When rhombohedral Y2ZnGeO6 (space group No. 146) is calculated with optB86b-vdW, the conduction-band effective mass is 0.48 m_e.

When trigonal Be2HgZnSe4 (space group No. 156) is calculated with PBEsol, the conduction-band effective mass is 0.10 m_e.

We ran LDA on cubic Au3TaSe4 (space group No. 215) and found that its conduction-band effective mass is 0.17 m_e.

When orthorhombic ZnSnO3 (space group No. 38) is calculated with TASK, the conduction-band effective mass is 0.32 m_e.

We ran r2SCAN+rVV10 on monoclinic Na2Ni2PdSe4 (space group No. 12) (remark: doubtful: the gap is so narrow that the bands may be inverted) and found that its conduction-band effective mass is 0.44 m_e.

When trigonal CdTiSO6 (space group No. 149) is calculated with mTASK, the conduction-band effective mass is 0.82 m_e.

When rhombohedral LaAsO3 (space group No. 160) is calculated with PBEsol, the conduction-band effective mass is 1.05 m_e.

When monoclinic Ag2LiAsTe2Se2 (space group No. 5) is calculated with EV93 (remark: doubtful), the conduction-band effective mass is 0.51 m_e.

We ran r2SCAN on KGaBr3 (space group C2/m) and found that its conduction-band effective mass is 0.79 m_e.

When cubic YRhTe (space group No. 216) is calculated with r2SCAN, the conduction-band effective mass is 0.14 m_e.

We ran r2SCAN on rhombohedral BaVF6 (space group No. 166) (remark: doubtful) and found that its conduction-band effective mass is 7.85 m_e.

When monoclinic Mg2CdTeSe2 (space group No. 4) is calculated with r2SCAN+D3(BJ)-ATM, the conduction-band effective mass is 0.19 m_e.

We ran r2SCAN+rVV10 on tetragonal Ag2ScInS4 (space group No. 82) and found that its conduction-band effective mass is 0.38 m_e.

We ran r2SCAN on monoclinic MgZn2STeSe (space group No. 5) and found that its conduction-band effective mass is 0.17 m_e.

We ran r2SCAN on tetragonal Mg5OSe4 (space group No. 119) and found that its conduction-band effective mass is 0.22 m_e.

When orthorhombic CsRb2MgCl5 (space group No. 71) is calculated with TASK, the conduction-band effective mass is 0.49 m_e.

We ran vdW-DF3-opt1 on tetragonal Zn4Se2STe (space group No. 121) and found that its conduction-band effective mass is 0.10 m_e.

When Mg4S3Te (space group R3m) is calculated with r2SCAN, the conduction-band effective mass is 0.27 m_e.

When orthorhombic InGa2Sb2As (space group No. 44) is calculated with TASK, the conduction-band effective mass is 0.04 m_e.

When orthorhombic Ga5AlAs6 (space group No. 21) is calculated with r2SCAN, the conduction-band effective mass is 0.07 m_e.

We ran LDA on tetragonal MgIn2GeN4 (space group No. 121) and found that its conduction-band effective mass is 0.13 m_e.

We ran MVS on tetragonal CsZn4P2As (space group No. 123) and found that its conduction-band effective mass is 0.25 m_e.

When trigonal SrSnP2O8 (space group No. 147) is calculated with PBEsol (remark: doubtful), the conduction-band effective mass is 0.60 m_e.

When monoclinic HgIn2Te3Se (space group No. 8) is calculated with r2SCAN, the conduction-band effective mass is 0.11 m_e.